{"compound": "Al(CH3)2Cl adsorbed on the mixed aluminum/nickel-terminated (110) face of NiAl already covered with 3.2 CH2CHCH2 species per square nanometer", "system": "0.94 nm² cell", "method": "rev-vdW-DF2", "nearest-neighbour Al_ads–Ni_surf distance [angstrom]": 2.49, "nearest-neighbour Cl_ads–Ni_surf distance [angstrom]": 2.46, "Al–C bond distance in the adsorbate [angstrom]": 2.00, "Al–Cl bond distance in the adsorbate [angstrom]": 2.34}